Calculated properties

r2SCAN+rVV10 predicts that Hf_1 on monolayer WS2 (remark: functionals disagree on its spin) has a shortest adatom–S bond length at the saddle point of the hop with the lowest activation energy of 2.39 Å, an adatom height at the transition state of the easiest hop, relative to the clean surface's outermost atom of 1.61 Å, a Bader charge at the saddle point of the lowest-barrier hop of 1.09 e and a Hirshfeld spin moment (absolute value) of the diffusing adatom at the top of the lowest hopping barrier of 2.05 Bohr magnetons.